orthorhombic chromium orthovanadate (Cmcm) by r²SCAN → calculated min. direct gap 2.20 eV
Cd2In2O5 (R3m) by r²SCAN → calculated bandgap 0.60 eV